At the DFT (r2SCAN) level, LiSiBO4 [I-4, tetragonal] shows a ρ of 2.77 g cm⁻³, a signed distance to the hull of all other phases (positive above) of -8 meV per atom and a cohesive energy per atom of 6.17 eV/atom.
According to r2SCANh, CsMg6Al5Te14 [P1, triclinic] has a net magnetic moment μ of 0.00 μ_B/atom.